YSc2S2 in R-3m by r2SCAN -> local magnetic moment on Sc 0.18 Bohr magnetons
CeVOTe2 in C2/m by r2SCAN -> local magnetic moment on Ce 0.80 Bohr magnetons
Mg30FeNbO32 in P4/mmm by r²SCAN+U -> local magnetic moment on Fe 3.45 Bohr magnetons, local magnetic moment on Nb -1.43 Bohr magnetons
Tl3CrU2S6 in C2/m by r²SCAN+rVV10 -> local magnetic moment on Cr 3.45 Bohr magnetons, local magnetic moment on U 2.21 Bohr magnetons
Co3Ni2 in R-3m by r2SCAN -> local magnetic moment on Ni 0.78 Bohr magnetons
NaBa3PdO6 in R-3c by r2SCAN -> local magnetic moment on Pd 0.27 Bohr magnetons, local magnetic moment on O 0.10 Bohr magnetons
ScCoIr in Imma by r2SCAN -> local magnetic moment on Sc -0.15 Bohr magnetons, local magnetic moment on Co 1.81 Bohr magnetons, local magnetic moment on Ir 0.29 Bohr magnetons
Ni5Ir4Ga4 in I4/m by r2SCAN -> local magnetic moment on Ir 0.09 Bohr magnetons
C12H10Eu2O16 in P-1 by r²SCAN+rVV10 -> local magnetic moment on Eu 5.97 Bohr magnetons
Ba2CuPtO6 in P-3m1 by r²SCAN+U -> local magnetic moment on Cu 0.81 Bohr magnetons, local magnetic moment on Pt -0.06 Bohr magnetons, local magnetic moment on O 0.13 Bohr magnetons
VMn3Pd12 in P4/mmm by r2SCAN -> local magnetic moment on V -1.54 Bohr magnetons
Np2PuF11 in Ibam by r²SCAN+U -> local magnetic moment on Np 2.60 Bohr magnetons, local magnetic moment on Pu 4.44 Bohr magnetons
AgRuO4 in I-4 by r2SCAN -> local magnetic moment on Ru 0.41 Bohr magnetons, local magnetic moment on O 0.08 Bohr magnetons
Na2MgUS4 in P2/m by r2SCAN -> local magnetic moment on U 1.90 Bohr magnetons
KMnHfS3 in Cmcm by r2SCAN -> local magnetic moment on Mn 3.67 Bohr magnetons, local magnetic moment on Hf -0.18 Bohr magnetons
Li2FeSi4O10 in P-1 by r²SCAN+U -> local magnetic moment on Fe 3.37 Bohr magnetons
MnFeTe4 in P2/m by r²SCAN+rVV10 -> local magnetic moment on Mn 3.67 Bohr magnetons, local magnetic moment on Fe 2.60 Bohr magnetons
CsGd(SeO4)2 in P-3 by r2SCAN -> local magnetic moment on Gd 6.86 Bohr magnetons
Fr3RhF7 in P4/mbm by r2SCAN -> local magnetic moment on Rh 0.58 Bohr magnetons
K3ScCr2S6 in C2/m by r2SCAN -> local magnetic moment on Cr 2.83 Bohr magnetons
Cu2PaF8 in I-42m by r2SCAN -> local magnetic moment on Cu 0.46 Bohr magnetons, local magnetic moment on Pa -0.05 Bohr magnetons
Tl2EuP4O12 in I-4 by r2SCAN -> local magnetic moment on Eu 6.76 Bohr magnetons
UPuO4 in R-3m by r²SCAN+U -> local magnetic moment on U 1.04 Bohr magnetons, local magnetic moment on Pu 4.37 Bohr magnetons
C18H14CuN8 in P-1 by r²SCAN+rVV10 -> local magnetic moment on Cu 0.70 Bohr magnetons